Simulation summary

Within transition-state theory on ωB97M-V//r²SCAN+rVV10 with a CCSD(T) cluster correction, the etch step (*Si)2(*SiH)SiH + HF(g) + HF(g) → (*Si)2(*SiH)SiF + HF(g) + H2(g) (HF replacing H, with a second HF as the proton's relay) on silicon (100)-(2×1) with a single hydrogen on each dimer atom (1.18 nm² cell) (remark: r2SCAN+rVV10 missed its lab check on barriers) is found to have a log10 of the surface reaction rate constant in s⁻¹ at 25 °C, from the adsorbed state of -13.7, a log10 of the surface reaction rate constant in s⁻¹ at 250 °C, from the adsorbed state of -2.9 and a log10 of the surface reaction rate constant in s⁻¹ at 600 °C, from the adsorbed state of 2.8.

The reaction O-H* + AlMe2(OiPr) → O-AlMe2* + iPrOH (first ligand exchange) on α-cristobalite SiO2(101) with 4.9 single silanols per nm² (1.63 nm² cell) was studied in transition-state theory on HSE06-D3(BJ)//r²SCAN+rVV10 with a ωB97M-V cluster correction (remark: r2SCAN+rVV10 missed its lab check on barriers; the products lie above the transition state), where its base-10 logarithm of the forward reaction rate constant (s⁻¹) from the adsorbed complex at 100 °C equals 9.5, its base-10 logarithm of the forward reaction rate constant (s⁻¹) from the adsorbed complex at 200 °C equals 10.1, its base-10 logarithm of the forward reaction rate constant (s⁻¹) from the adsorbed complex at 300 °C equals 10.5 and its base-10 logarithm of the forward reaction rate constant (s⁻¹) from the adsorbed complex at 400 °C equals 10.8.

The reaction SiH3* → SiH2* + H* (decomposition of an adsorbed fragment; the group's H moves to a surface Si atom that is three or more bonds from its site, and its Si atom bonds to a surface Ge atom that is two bonds from its site) at the two atoms of one dimer (Si-SiH3 and Si-H) on otherwise clean Si(001)-2×1 with one Ge atom at the nearest like top-layer site not bonded to the site (2.36 nm² cell) was studied in transition-state theory on RPBE//r²SCAN+rVV10 (remark: r2SCAN+rVV10 missed its lab check on barriers; a spin crossing wasn't calculated; a structure isn't fully relaxed), where its decadic logarithm of the kinetic constant for passing over the barrier, k in s⁻¹, at 400 °C equals 4.6, its decadic logarithm of the kinetic constant for passing over the barrier, k in s⁻¹, at 600 °C equals 6.5, its decadic logarithm of the kinetic constant for passing over the barrier, k in s⁻¹, at 800 °C equals 7.6 and its decadic logarithm of the kinetic constant for passing over the barrier, k in s⁻¹, at 1000 °C equals 8.4.